formula  system  theory  remark  result
gas-phase addition reaction of MoOCl4 with HI giving Mo(OH)Cl4I  -  ωB97M-V//ωB97X-D3(BJ)  not checked against measurements  Δ‡H at 298 K (singlet PES, referenced to separated reactants) 123.8 kJ/mol
the gas-phase reaction InCp + HF → InF + CpH  -  ωB97M-V//PBE0-D3(BJ)  not checked against measurements; the barrier from the reactants' complex may be much higher  single-step enthalpy of the transition state relative to separated reactants at 298 K 23.8 kJ/mol; apparent Gibbs free energy barrier of the single step at 298 K and 1 bar, relative to infinitely separated reactants 61 kJ/mol; apparent Gibbs free energy barrier of the single step at 500 K and 1 bar, relative to infinitely separated reactants 88 kJ/mol; apparent Gibbs free energy barrier of the single step at 700 K and 1 bar, relative to infinitely separated reactants 115 kJ/mol
the gas-phase reaction HfI4 + H2S → HfI3(SH) + HI  -  ωB97M-V//PBE0-D3(BJ)  not checked against measurements; the barrier from the reactants' complex may be much higher  single-step enthalpy of the transition state relative to separated reactants at 298 K 69.0 kJ/mol; apparent Gibbs free energy barrier of the single step at 298 K and 1 bar, relative to infinitely separated reactants 108 kJ/mol; apparent Gibbs free energy barrier of the single step at 500 K and 1 bar, relative to infinitely separated reactants 136 kJ/mol; apparent Gibbs free energy barrier of the single step at 700 K and 1 bar, relative to infinitely separated reactants 162 kJ/mol
O-atom transfer MoO2Br2(g) + CO(g) → MoOBr2(g) + CO2(g)  -  r2SCAN-D4//ωB97X-D3(BJ)  the same calculation in ωB97M-V missed its lab check on activation energies  activation enthalpy at 298 K relative to the separated reactants on the triplet surface 231.2 kJ/mol
gas-phase oxidative addition IrCp(CO) + H2O → IrHCp(OH)(CO)  -  PBE0-D3(BJ)//ωB97X-D3(BJ)  the same calculation in ωB97M-V missed its lab check on activation energies; strong spin-orbit coupling is left out  Δ‡H at 298 K (singlet PES, referenced to separated reactants) -31.8 kJ/mol
gas-phase reaction SbH2(NEtMe) → SbH2(NHMe) + C2H4  -  CCSD(T)//PBE0-D3(BJ)  not checked against measurements  Δ‡H at 298 K (one step) 260.0 kJ/mol
gas-phase reaction CoCp(CO)2 + H2O → Co(OH)(CO)2 + CpH  -  ωB97M(2)//PBE0-D3(BJ)  not checked against measurements; the saddle lies below the separated products; far from the other functionals; the products need a change of spin; the barrier from the reactants' complex may be much higher  single-step enthalpy of the transition state relative to separated reactants at 298 K 208.2 kJ/mol
gas-phase reaction MoCl5 + B(OH)(OSiH3)2 → Mo(OB(OSiH3)2)Cl4 + HCl  second reactant: a molecular model of boron's hydroxyl; surface modeled: silica  PW6B95-D3(BJ)//ωB97X-D3(BJ)  not checked against measurements  enthalpy of the doublet transition state relative to the separated reactants at 298 K 25.2 kJ/mol
gas-phase reaction Ge(OtBu)4 → Ge(OH)(OtBu)3 + Me2C=CH2  -  ωB97M(2)//PBE0-D3(BJ)  not checked against measurements  Δ‡H at 298 K (one step) 230.6 kJ/mol
the gas-phase reaction TaCl4(NEtMe) → TaHCl4 + MeN=CHMe  -  ωB97M-V//PBE0-D3(BJ)  not checked against measurements; the saddle lies below the separated products  Δ‡H at 298 K (one step) 152.9 kJ/mol; single-step Gibbs free energy barrier at 298 K and 1 bar 157 kJ/mol; single-step Gibbs free energy barrier at 500 K and 1 bar 159 kJ/mol; single-step Gibbs free energy barrier at 700 K and 1 bar 161 kJ/mol
gas-phase reaction AlH2(OiPr) → AlH2(OH) + propene  -  r2SCAN-D4//PBE0-D3(BJ)  not checked against measurements  Δ‡H at 298 K (one step) 238.0 kJ/mol
gas-phase oxidative addition Mo(CH2CHCH2)Cp(CO) + CH3OH → MoH(CH2CHCH2)(CH3O)Cp(CO)  -  r2SCAN-D4//ωB97X-D3(BJ)  the same calculation in ωB97M-V missed its lab check on activation energies; part of the path wasn't followed, so the barrier may be higher  Δ‡H at 298 K (singlet PES, referenced to separated reactants) -18.7 kJ/mol
gas-phase reaction Ir(C5Me5)(CO)2 + NH3 → Ir(NH2)(CO)2 + C5Me5H  -  PBE0-D3(BJ)  not checked against measurements; the saddle lies below the separated products; the barrier from the reactants' complex may be much higher  single-step enthalpy of the transition state relative to separated reactants at 298 K 130.8 kJ/mol; activation entropy at 298 K and 1 bar for a single step, relative to separated reactants -160 J/(mol K)
TiF4 + SiH(CH3)3 → TiHF3 + SiF(CH3)3 (gas-phase ligand exchange)  -  ωB97M-V//ωB97X-D3(BJ)  not checked against measurements  Δ‡H at 298 K (singlet PES, referenced to separated reactants) 86.3 kJ/mol
gas-phase reaction Ru(C2H5)Cp(CO)2 + Si(OH)4 → Ru(OSi(OH)3)(C2H5)(CO)2 + CpH  second reactant: a molecular model of a silanol, in a model with no Si-H; surface modeled: silica  PBE0-D3(BJ)//ωB97X-D3(BJ)  not checked against measurements; the saddle lies below the separated products; another of the model's groups binds in the highest saddle, which may lie too low; part of the path wasn't followed, so the barrier may be higher  Δ‡H at 298 K (singlet PES, referenced to separated reactants) 107.0 kJ/mol
gas-phase reaction Ti(OiPr)4 + H2S → Ti(OiPr)3(SH) + iPrOH  -  ωB97M(2)//PBE0-D3(BJ)  not checked against measurements; the saddle lies below the separated products; the barrier from the reactants' complex may be much higher  single-step enthalpy of the transition state relative to separated reactants at 298 K 27.3 kJ/mol
the gas-phase reaction Ta((CH3)3CN)(N(CH3)2)3 → Ta((CH3)3CN)(CH3NCH2)(N(CH3)2) + HN(CH3)2  -  r2SCAN+rVV10//PBE0-D3(BJ)  the same calculation in ωB97M-V missed its lab check on main-group barriers; the saddle lies below the separated products  one-step enthalpy of activation, 298 K 148.4 kJ/mol
gas-phase reaction Sn(OiPr)2 → SnH(OiPr) + Me2CO  -  CCSD(T)//PBE0-D3(BJ)  not checked against measurements; the saddle lies below the separated products  Δ‡H at 298 K (one step) 114.5 kJ/mol
gas-phase reaction RuO4 + Si(CH3)(OSiH3)3 → RuO3(OSi(OSiH3)3)(CH3)  second reactant: a molecular model of a methyl; surface modeled: a low-k organosilicate  ωB97M-V//ωB97X-D3(BJ)  not checked against measurements; spin-contaminated  Δ‡H at 298 K (singlet PES, referenced to separated reactants) 232.7 kJ/mol
gas-phase reaction Hf(CH3)2Cp2 + cyclo[OSiH2OSiH2] → Hf(OSiH2OSiH2(cyclo[CHCHCHCHCH]))(CH3)2Cp  second reactant: a molecular model of a siloxane ring of two Si; surface modeled: silica  r2SCAN-D4//ωB97X-D3(BJ)  not checked against measurements  Δ‡H at 298 K (singlet PES, referenced to separated reactants) 58.9 kJ/mol
the gas-phase abstraction Mo(PhEt)2 + H → Mo(cyclo[C(CH2CH2)CHCHCHCHCH])(PhEt) + H2  PhEt: ethylbenzene  PBE0-D3(BJ)//ωB97X-D3(BJ)  the same calculation in ωB97M-V missed its lab check on activation energies  enthalpy of the doublet transition state relative to the separated reactants at 298 K 31.2 kJ/mol
oxidative addition RhCl(CO)2(g) + H2O(g) → RhH(OH)Cl(CO)2(g)  -  ωB97M-V//ωB97X-D3(BJ)  this method missed its lab check on activation energies  Δ‡H at 298 K (singlet PES, referenced to separated reactants) 71.8 kJ/mol
the gas-phase oxidative addition WCp2 + H2O → WHCp2(OH)  -  PW6B95-D3(BJ)//ωB97X-D3(BJ)  the same calculation in ωB97M-V missed its lab check on activation energies; strong spin-orbit coupling is left out  Δ‡H at 298 K (singlet PES, referenced to separated reactants) 12.6 kJ/mol
gas-phase reaction TeCl2 + NH3 → TeCl(NH2) + HCl  -  PBE0-D3(BJ)  not checked against measurements; the saddle lies below the separated products; the barrier from the reactants' complex may be much higher  single-step enthalpy of the transition state relative to separated reactants at 298 K 8.5 kJ/mol; activation entropy at 298 K and 1 bar for a single step, relative to separated reactants -151 J/(mol K)
oxidative addition Co(CH2CHCH2)(CO)2(g) + SiH2Cl2(g) → Co(CH2CHCH2)(SiH2Cl)Cl(CO)2(g)  -  PW6B95-D3(BJ)//ωB97X-D3(BJ)  the same calculation in ωB97M-V missed its lab check on activation energies  Δ‡H at 298 K (singlet PES, referenced to separated reactants) 51.5 kJ/mol
gas-phase reaction Al(CH3CH(CH2)CH3)2(hfac) → Al(CH3CH(CH2)CH3)(hfac)(CH3) + CH3CHCH2  hfac: hexafluoroacetylacetonate  r2SCAN-D4//PBE0-D3(BJ)  the same calculation in ωB97M-V missed its lab check on main-group barriers  one-step enthalpy of activation, 298 K 202.8 kJ/mol
gas-phase reaction SiCl3OH → SiCl2O + HCl  -  r2SCAN+rVV10//ωB97M-V  the same calculation in ωB97M-V missed its lab check on main-group barriers; the saddle lies below the separated products  one-step enthalpy of activation, 298 K 240.8 kJ/mol
gas-phase reaction RuCp(allyl)(CO) + NH3 → Ru(allyl)(NH2)(CO) + CpH  -  ωB97M-V//PBE0-D3(BJ)  not checked against measurements; the saddle lies below the separated products; the barrier from the reactants' complex may be much higher  single-step enthalpy of the transition state relative to separated reactants at 298 K 196.3 kJ/mol; apparent Gibbs free energy barrier of the single step at 298 K and 1 bar, relative to infinitely separated reactants 242 kJ/mol; apparent Gibbs free energy barrier of the single step at 500 K and 1 bar, relative to infinitely separated reactants 273 kJ/mol; apparent Gibbs free energy barrier of the single step at 700 K and 1 bar, relative to infinitely separated reactants 303 kJ/mol
gas-phase reaction AlHI2 → AlI + HI  -  ωB97M(2)//PBE0-D3(BJ)  the same calculation in ωB97M-V missed its lab check on main-group barriers  one-step enthalpy of activation, 298 K 253.3 kJ/mol
gas-phase addition reaction of MoOCl4 with CH3OH giving Mo(CH3O)(OH)Cl4  -  CCSD(T)//ωB97X-D3(BJ) (ωB97X-V for some structures)  not checked against measurements; its basis overbinds saddles with such heavy atoms, so the barrier is probably too low  Δ‡H at 298 K (singlet PES, referenced to separated reactants) 95.3 kJ/mol
gas-phase reaction InH2(vinyl) → InH3 + C2H2  -  r2SCAN-D4//PBE0-D3(BJ)  not checked against measurements  Δ‡H at 298 K (one step) 197.1 kJ/mol
gas-phase reaction Ir(acac)(CO)2 + H2 → IrH(CO)2 + Hacac  acac: acetylacetonato  ωB97M-V//PBE0-D3(BJ)  not checked against measurements; the saddle lies below the separated products; oxidative addition wasn't searched  single-step enthalpy of the transition state relative to separated reactants at 298 K 129.6 kJ/mol; apparent Gibbs free energy barrier of the single step at 298 K and 1 bar, relative to infinitely separated reactants 159 kJ/mol; apparent Gibbs free energy barrier of the single step at 500 K and 1 bar, relative to infinitely separated reactants 181 kJ/mol; apparent Gibbs free energy barrier of the single step at 700 K and 1 bar, relative to infinitely separated reactants 203 kJ/mol